Formula, Space group, Theory, net magnetic moment μ [Bohr magnetons per atom]
Rh2O3(II)-type Ga2O3, -, r²SCANh, 0.00
Cu2NiTeO6, I2_12_12_1, r²SCAN+U, 0.10
PbCu7Sb8F48, Fm-3m, r2SCAN, 0.00
beta-GaSe, -, r²SCAN+rVV10, 0.00